First-principles data

FeRuTi₆, (100) film, t_film ≈ 11 Å, surface ∥ parent {110}_tet
functional: r2SCAN
workfunction: 4.2 eV

Co₄GeTa₇ [Cm], intermediate pair
functional: r2SCAN
shortest Ge–Ge distance: 3.520 Å

ZrNiGe [Pnma], (001) surface, 14.6 Å film
functional: HSE06
remark: doubtful: it includes the strain energy of another functional's geometry
specific surface energy: 2.6 J m⁻²

Co₂Mn₅ [C2/c]
functional: WC
electronic density of states near the Fermi level (within about 0.4 eV): 1.163 states/eV per atom

Ta2NbIn2S6 [C2], neutral Ta-on-In antisite, 33-atom cell
functional: vdW-DF2
electronic density of states near the Fermi level (within about 0.4 eV): 0.391 states/eV per atom

MoB-type tungsten monoboride, (100) surface, d_slab = 7.8 Å
functional: optB88-vdW
electronic density of states near the Fermi level (within about 0.2 eV): 0.593 states/eV per atom

Ta2CrFe3 [R-3m]
functional: HSE06
electronic density of states near the Fermi level (within about 0.4 eV): 0.332 states/eV per atom
spin polarization near the Fermi level: 37.24 %
maximum site-projected spin moment: 2.848 μ_B

SSe₂TeZn₄ [R3m]
functional: PBEsol
bulk modulus B: 63 GPa